- amorphous InGaZnO4 (cooled at 3 K/ps), Ga atom (bonded to 4 O; 3.66 Å from the defect) at an O vacancy holding one H (charge -1; as H on metal; the missing O was bonded to 2 Ga and 1 Zn; nearest metals Ga at 1.6 Å, Zn at 1.7 Å, Ga at 2.1 Å, Ga at 3.1 Å and Zn at 3.5 Å): DFT (r2SCAN) (remark: not checked against measurements; a learned potential made the glass; it may ionize in a larger cell; metals trap two of the electrons, and in HSE06 such forms are almost never as stable as charge +1; without the cell's charged background, about 0.2 eV higher per unit of positive charge; with the core hole its sign may differ) initial-state Ga 1s binding-energy shift (relative to its element's mean in the defect-free film) -0.01 eV, initial-state Ga 1s binding-energy shift (relative to the same atom without the defect) 0.06 eV